Simulation summary

We ran transition-state theory on RPBE//r2SCAN+rVV10 on the reaction O-H* + BCl3 → O-BCl2* + HCl (first ligand exchange) on hydroxylated monoclinic HfO2(-111), with 2.3 terminal OH, 2.3 bridging OH and 2.3 H2O per nm² (1.31 nm² cell) (remark: r2SCAN+rVV10 missed its lab check on barriers; a lower path may exist; other bonds change too) and found that its log10 of the rate constant (s⁻¹) for reaction from the adsorbed state at 100 °C is 2.7, its log10 of the rate constant (s⁻¹) for reaction from the adsorbed state at 200 °C is 5.0, its log10 of the rate constant (s⁻¹) for reaction from the adsorbed state at 300 °C is 6.5 and its log10 of the rate constant (s⁻¹) for reaction from the adsorbed state at 400 °C is 7.5.
We ran rev-vdW-DF2 on a substitutional Hf impurity at a lattice site 1.4 Å beneath the (100) surface of Mo (remark: run without spin, though it may be magnetic) and found that its Hf height above the topmost atoms of the clean surface is -1.32 angstrom, its Δr(Hf) relative to the lattice site is 0.12 angstrom, its shortest Hf–Mo distance is 2.74 angstrom, its Hf Bader charge is 0.99 e and its Δr_max (host atoms) is 0.40 angstrom.
When an O atom (in a molecule with no bond to the surface; bonded to C and Ir; one of 6 alike) of intact adsorbed Ir(acac)3 on hydroxylated α-Al₂O₃ (0001) facet with bridge-bonded OH at a surface concentration of 15.3/nm² (coverage 0.73 per nm²) is calculated with PBEsol ΔSCF on r2SCAN+rVV10 geometries (remark: not checked against measurements), the core-level O 1s binding-energy shift (relative to O bonded to C and Ir in gaseous Ir(acac)3) is -0.49 eV.
We ran DFT-r2SCAN on the interstitial-substitutional C-F pair, with F replacing Ir and displaced from the ideal lattice site, in iridium (Ir) in Fm3̄m (108-site supercell, 2.44 Å apart, sharing no host neighbours, C beside 5 Ir, F beside 3 Ir) and found that its off-center displacement of F is 0.70 angstrom.
We ran DFT-r2SCAN on 4H-SiC (P63mc) with V on 1.56% of the Si sites (7.6×10²⁰ cm⁻³) (periodic array of neutral dopants, site beside 4 C (quasi-cubic), at the undoped r2SCAN lattice, site symmetry m, no spin-orbit coupling) (remark: not checked against measurements; another form is close in energy, and other methods may prefer it) and found that its change in VBM energy due to doping, with the host atom cores as reference is -0.049 eV, its Bloch character retained by the valence band edge is 95 %, its fraction of the valence band edge state on vanadium is 1.0 %, its valence-band-edge spin splitting ΔEv (minority − majority) is 0.003 eV, its ΔE_CBM (doped minus undoped, host cores aligned) is -0.048 eV and its conduction-band-edge spectral weight after doping is 62 %.
We ran ωB97M-V/SMD//B3LYP-D4 on the aqueous reaction Al(OH)₂(H₂O)-OSi(OH)₃ + H₃PO₄ (Al–O cleavage, Al silicate cluster model) (3 further explicit waters, etchant at 1 mol/L, a path on which the metal first binds the new group) (remark: this method missed its lab check; the change with temperature is unreliable; the metal has fewer neighbors than in many solids, so may react far more easily than its film; the metal may hold too few waters; ωB97M-V's barriers on metals are below measured ones; forms with a further bridge, which can be much lower, were left out) and found that its lg(k/s⁻¹) per bond from Eyring theory at 80 °C and c(etchant) = 1 mol/L is 6.1.
When P replacing Si next to C on the Si site (PSi–CSi) in 4H-silicon carbide (4H polytype, charge 0, spin 1/2, on the quasi-cubic site of Si and the quasi-cubic site of Si, about C1 symmetry, nucleus: Si with 4 C at 1.88 to 1.89 Å, 2.67 Å from the atom with the most spin) is calculated with PBEsol on HSE06 geometries (remark: this charge is never the stable one; the isotropic part lacks core polarization), the ²⁹Si Fermi contact term is -62.0 MHz and the ²⁹Si anisotropic HFCC A_aniso (A∥ = A_iso + 2A_aniso) is -2.85 MHz.
We ran RPBE on Rh at the coincidence interface of Cu(111) with bcc Ta(110) (one solute atom per 0.78 nm², matched at 14:10 surface cells, rotated by 10.2°, Ta strained by 3.1% and -2.7%) (remark: the same calculation in r2SCAN missed its lab check; an idealized interface, with no sites tried inside the Ta; the conductor would break within itself first) and found that its Rice-Wang ΔW_sep per solute, solute retained on the cleaved Ta surface (< 0 embrittling) is -0.32 eV.
We ran r2SCAN+rVV10//rev-vdW-DF2 on the reaction SiH2Cl2* → SiHCl2* + H* on Si-terminated PtSi(011) (axes b < a < c) precovered with 3.8 CH2CHCH2 per nm² (1.58 nm² cell) (remark: the same calculation in rev-vdW-DF2 missed its lab check on clean surfaces' barriers) and found that its forward barrier Ea,fwd, referenced to the adsorbed reactant is 0.84 eV, its transition-state energy relative to the separately adsorbed products is 1.47 eV and its transition-state energy relative to the gas-phase reactant is 0.39 eV.
When Cl trapped at a vacancy of Si in CoSi in P213 (Cl next to 7 Co and 3 Si) is calculated with r2SCAN+rVV10 on rescaled r2SCAN geometries (remark: not checked against measurements; the small cell strains the interstitial, raising its energy), the binding energy Eb between the vacancy and the Cl interstitial (zero-point vibrations omitted, positive if binding is favourable) is 7.07 eV and the energy released when the vacancy captures an interstitial Cl atom (positive if exothermic, with r²SCAN zero-point correction) is 7.10 eV.
When SiH3 adsorbed on Si-terminated MnP-type RhSi(011) (axes b < a < c) precovered with 4.4 CH2CHCH2 per nm² (1.58 nm² cell) is calculated with rev-vdW-DF2 (remark: this method missed its lab check on clean surfaces; an adsorbed state may be short-lived), the change in adsorption energy relative to the clean surface (positive = weaker binding) is 0.37 eV.
When cubic SrTiO₃ (Pm-3m) doped with Ta on 3.7% of the Ti sites (6.2×10²⁰ cm⁻³) (periodic array of neutral dopants, at the undoped r2SCAN lattice, no spin-orbit coupling) is calculated with LAK on r2SCAN geometries (remark: not checked against measurements; forms that distort the whole host were lower), the height of the Fermi level above the conduction band bottom for rigid-band doping of the pure crystal to the same free-electron density is 0.108 eV and the density of states at the Fermi energy for a rigid-band model of the pristine host with equal electron density is 9.5e+21 per eV per cm³.
We ran PBEsol on HSE06 geometries on an O vacancy with added S (charge +6; 0.3 Å into the amorphous InGa3Zn2O8 from the interface; nearest its centre are S at 0.0 Å, O at 1.5 Å and O at 1.6 Å) in a stack of a-Al₂O₃-coated a-InGa₃Zn₂O₈ (remark: atoms' shifts narrowly missed their lab check; one small model of the interface; includes a wider rearrangement of the stack; an unsure alignment; atoms move off their sites; the passivant doesn't stay bonded at the defect) and found that its defect-induced initial-state O 1s core-level shift for one atom 1.5 Å from the defect center is 2.26 eV, its defect-induced initial-state O 1s binding-energy shift for one atom 1.6 Å from the defect center (lower-valued of 2 site types at that distance) is 2.03 eV, its initial-state ΔBE(O 1s) due to the defect (single atom, higher ΔBE of 2 site types 1.6 Å from defect center) is 2.11 eV, its defect-induced initial-state O 1s core-level shift for one atom 2.6 Å from the defect center is 0.32 eV, its defect-induced initial-state Ga 2p core-level shift for one atom 2.7 Å from the defect center is 0.65 eV and its defect-induced initial-state O 1s core-level shift for one atom 3.0 Å from the defect center is 0.05 eV.
When an N atom (bonded to 2 C and Zr, and to Si of the surface; one of 2 alike) of intact adsorbed Zr(NEtMe)4 on bare NiSi(010), in the setting Pnma, whose b is the shortest axis (coverage 0.44 per nm²) is calculated with r2SCAN on r2SCAN+rVV10 geometries (remark: the thin slab distorts; the surface is metastable, as it has a lower form; partly dissociated, with a bond stretched by over 18%), the Bader effective charge of nitrogen in the ground state is -1.52 e, the QTAIM charge of N in the presence of the core hole, including the hole's charge is -1.34 e, the gain in QTAIM electron population of the adsorbate due to the core hole (exaggerates the charge transfer) is 0.46 and the peak-to-peak variation of the initial-state nitrogen 1s shift among like atoms is 0.15 eV.
When a surface O atom (bonded to 2 H and Zn; donating an H bond to O; 0.6 Å above the adsorbate-free surface's top heavy atom) beside reacted trisilylamine (split into H8NSi3 (on O and Zn) and H (on Zn)) on ZnO(0001) (wurtzite, hydroxylated, 5.6 bridging OH/nm²) (coverage 0.92 per nm²) is calculated with r2SCAN ΔSCF on r2SCAN+rVV10 geometries (remark: its lab check passed, but had no case like this; the slab has an unscreened polarization field; the slab's own field lowers the top's lines by roughly 0.2 eV against the substrate's; other products may be lower), the O 1s BE (vs. E_vac of the adsorbate-free surface, one-point calibration to experiment) is 536.54 eV, the ΔEB(O 1s) relative to the substrate line is 3.26 eV and the O 1s CLS in the initial-state approximation, relative to the substrate peak is 1.37 eV.
When the aqueous conversion of [WCl2(OH)3(H2O)]⁻ (octahedral, triplet) to [WOCl2(OH)(H2O)]⁻ (trigonal bipyramidal, singlet) (balanced by liquid water) is calculated with PBE0-D3(BJ)/SMD//B3LYP-D4 with no outer waters (remark: not checked against measurements), the Gibbs energy change under standard-state conditions at 25 °C is 52.2 kJ/mol.
When a C atom (in C2H7NOSb; bonded to 3 H and N; C-N 1.46 Å) of the adsorbed product of the step O-Sb(NMe2)2* + H2O → O-Sb(NMe2)(OH)* + HNMe2 (earlier: Sb(NMe2)3 binds at O-H and loses NMe2 as HNMe2) on low-cristobalite SiO₂ (101) facet terminated by single silanols at 4.9/nm² (coverage 0.61 per nm²) is calculated with PBEsol ΔSCF on r2SCAN+rVV10 geometries (remark: not checked against measurements; the product may have lower forms; less sure, as electrons probably drifted into a level that the hole pulls down), the core-level C 1s binding-energy shift (relative to C bonded to 3 H and N in gaseous Sb(NMe2)3) is 0.55 eV.
When an O atom (bonded to 2 In and 1 Ga; 2.64 Å from the defect) at interstitial H (charge -1; as H on metal; nearest metals In at 2.0 Å, In at 2.0 Å, Ga at 2.6 Å, Zn at 3.2 Å and In at 3.3 Å) in amorphous oxide with a metal composition of In:Ga:Zn = 2:3:1 is calculated with LAK on r2SCAN geometries (remark: such values missed their lab check; a learned potential made the glass; usually not the lowest form at this charge), the oxygen-17 quadrupolar coupling C_Q is 4.23 MHz.
When an added F atom (bonded to 1 Si at 1.65 Å and 1 Ti at 2.21 Å with an angle of 128°; 2.0 Å into the amorphous SiO2 from the electrode's outer plane) at F on O's site (2.0 Å into the amorphous SiO2 from the electrode's outer plane) in a stack of TiN(001)/a-SiO₂/TiN(001) MIM structure with 1.7 added oxygen atoms per nm² is calculated with LAK ΔSCF on r2SCAN geometries (remark: atoms' shifts narrowly missed their lab check; one small model of the interface; the oxide's binding energies are probably too high), the F 1s CEBE (zero at EF, scale calibrated to one measured line) is 687.42 eV.
When Zn replacing Ga next to In replacing Ga (ZnGa–InGa) in gallium nitride (GaN) (charge -1, atom: Zn with 4 N at 2.00 to 2.02 Å, part of the defect) is calculated with HSE06 ΔSCF on r2SCAN geometries (remark: such values missed their lab check, which had only other elements), the Zn 2p core-level binding energy shift relative to substitutional Zn on the Ga site in charge state -1 is -0.01 eV.
We ran DFT-r2SCAN on an O vacancy in the near-interface region of amorphous Al₂O₃ on (001)-oriented bixbyite In₂O₃ (4.0 Å into the amorphous Al2O3 from interface 1, at a site bonded to 3 Al) (remark: one site in one model; includes a wider rearrangement of the stack; not converged with the cell's size; a lower structure may be missing; the same calculation in HSE06 missed its lab check) and found that its effective electron correlation energy, U_eff, of the defect in charge state +1 is -0.93 eV.
We ran DFT-r2SCAN on Sr on Si's site in zinc-blende GeSi in F-43m (ordered model, neutral, Sr relaxed off the site, like an interstitial beside a vacancy) (remark: rough, as its electronic state depends on the k-points; rough, as an atom is too loosely held to be harmonic; sensitive to a small gap between the defect's levels) and found that its Sr–Ge stretching force constant for the 2 nearest Ge atoms among the neighbors of Sr and of its initial site is 5.0 eV/Å² and its k_stretch(Sr–Ge) for the 3rd–4th closest Ge to Sr among those adjacent to it or to its initial site is 3.9 eV/Å².
When interstitial Bi in amorphous Ni₅₅W₄₅ (relaxed from the largest voids, mean over sites) is calculated with DFT-r2SCAN (remark: not checked against measurements; a learned potential made the glass), the E_sol vs. bulk Bi is 2.26 eV.
We ran LAK on r2SCAN geometries on an O atom (bonded to 3 In and 1 Zn; 2.45 Å from the defect) at an O vacancy holding one H (charge -1; as H on metal; the missing O was bonded to 1 In, 1 Ga and 2 Zn; nearest metals Ga at 1.8 Å, Zn at 1.8 Å, In at 2.4 Å, Zn at 2.4 Å and Ga at 2.6 Å) in amorphous oxide with a metal composition of In:Ga:Zn = 3:2:1 (remark: such values missed their lab check; a learned potential made the glass; it may ionize in a larger cell; metals trap two of the electrons, and in HSE06 such forms are almost never as stable as charge +1) and found that its oxygen-17 quadrupolar coupling C_Q is -2.57 MHz.
We ran LAK with a full core hole on r2SCAN geometries on the O atom (of those within 4 Å) whose 1s level changes most at an O vacancy (charge +2) in amorphous oxide of In and Ga in the atomic ratio 3:1 (remark: such values missed their lab check; a learned potential made the glass; some sites aren't minima in HSE06; some sites include a lasting rearrangement of the glass) and found that its onset energy E_onset of the O K absorption edge at 0.25 Mb (average of 35 site values, 1 eV broadening, calibrated against the measured ZnO peak) is 531.60 eV, its onset energy E_onset of the O K absorption edge at 0.25 Mb (smallest of 35 site values, 1 eV broadening, calibrated against the measured ZnO peak) is 530.57 eV, its 35-site maximum of the O K-shell photoabsorption threshold Eth (0.25 Mb crossing, 1 eV smearing, calibrated to the experimental ZnO peak position) is 532.54 eV, its 1σ scatter of the O K-edge XAS onset over 35 sites is 0.47 eV, its ⟨E_onset⟩ of O K-edge XAS over the 7 sites bound to 2 In and 1 Ga (σ = 0.25 Mb, 1 eV smearing, energy scale set by the measured ZnO peak) is 531.71 eV and its ⟨E_onset⟩ of O K-edge XAS over the 6 sites bound to 2 In and 2 Ga (σ = 0.25 Mb, 1 eV smearing, energy scale set by the measured ZnO peak) is 532.14 eV.
When aqueous-phase scission of the silicon–oxygen bond in SiH(GeH₃)₂-OH (a molecular model for SiGe) by the F⁻ ion (3 further explicit waters, etchant at 1 mol/L, an alternative to the lowest path found, associative path) is calculated with PBE0-D3(BJ)/SMD//B3LYP-D4 (remark: this method missed its lab check; rough, as a constrained structure stands in for a saddle), the Gibbs free energy barrier at 25 °C (largest rise from the reactants or any preceding minimum) is 92.3 kJ/mol.
We ran RPBE//rev-vdW-DF2 on the reaction Ru(EtCp)(dmpd)* → Ru(EtCp)* + dmpd* on Ru(10-15) precovered with 5.9 CO per nm² (1.69 nm² cell, dmpd: 2,4-dimethylpentadienyl) (remark: the barrier may be too high, as the path starts above the reactants' lowest state; the clean surface was searched harder than the layer; only an estimate, as no saddle converged; the top lies below the separated reactants or products) and found that its coverage-induced shift of the transition-state energy from its clean-surface value, both relative to the gas phase is 2.10 eV.
When S replacing N next to Ge replacing Al (SN–GeAl) in aluminum nitride (AlN) (in its lowest form at each charge) is calculated with DFT-HSE06 (remark: not checked against measurements), the formation energy relative to the unstrained crystal at -1.5% hydrostatic volume strain, charge -1, Fermi energy at the valence band edge is 437 meV, the formation energy relative to the unstrained crystal at +1.5% hydrostatic volume strain, charge -1, Fermi energy at the valence band edge is -432 meV, the formation enthalpy change of the defect in charge state -1 with -2% equibiaxial strain in the (001) plane, Fermi energy at the valence-band edge is 806 meV, the formation enthalpy change of the defect in charge state -1 with +2% equibiaxial strain in the (001) plane, Fermi energy at the valence-band edge is -896 meV, the formation energy at -1% strain under [100] uniaxial stress relative to the unstrained crystal, charge state -1, energetically most favourable orientation, Fermi level at the valence band maximum is 124 meV and the formation energy at +1% strain under [100] uniaxial stress relative to the unstrained crystal, charge state -1, energetically most favourable orientation, Fermi level at the valence band maximum is -177 meV.
When the elementary reaction SiH₄* → SiH₃* + H* on the Si-terminated (111) surface of C54-phase TiSi₂ at a preadsorbed F coverage of 15.4 nm⁻² (1.36 nm² cell) is calculated with rev-vdW-DF2 (remark: the layer has a lower arrangement that the search missed; the surface itself rearranges; counts from the reactant's rearranged layer; may include a further rebuilding of the surface; the barrier may be too low, as DFT didn't follow the whole path), the silicon-hydrogen distance in the activated complex (bond being broken) is 1.93 angstrom, the ν_imag of the transition state (magnitude, slab frozen) is 349 cm^-1, the transition-state net Bader charge of the adsorbate is -0.19 e and the ZPE(TS) − ZPE(reactant state) is -0.02 eV.
We ran LAK on r2SCAN geometries on an O atom (bonded to 1 Ga and 2 Zn; 3.20 Å from the defect) at an O vacancy with one H 4.0 Å away (charge -1; as H on metal; the missing O was bonded to 1 Ga and 2 Zn; the metals nearest to the vacant site are Zn at 1.4 Å, Zn at 1.7 Å, Ga at 2.1 Å, Ga at 3.1 Å and Zn at 3.2 Å) in amorphous oxide of Ga and Zn in the atomic ratio 1:2 (remark: such values missed their lab check; a learned potential made the glass; metals trap two of the electrons, and in HSE06 such forms are almost never as stable as charge +1) and found that its oxygen-17 quadrupolar coupling C_Q is 5.99 MHz.
We ran DFT (LDA) on Ti-doped polar orthorhombic HfO₂ (Pca2₁) with Ti on 12.5% of cation sites (clamped to the polar phase's (001) plane at -2% biaxial strain, in its own lowest orientation, one quasi-random Hf28Ti4O64 cell) (remark: not checked against measurements) and found that its calculated bandgap (counting any defect levels) is 2.96 eV.
When substitutional Cu on Si sites at the (114)[11̄0] symmetric tilt grain boundary of C11b-MoSi₂ (one solute atom per 0.81 nm²) is calculated with RPBE (remark: not checked against measurements; the fracture surfaces are metastable), the solute-induced change in the work of separation per solute atom in the Rice-Wang model, solute staying where cleavage leaves it (negative = embrittling) is 0.46 eV.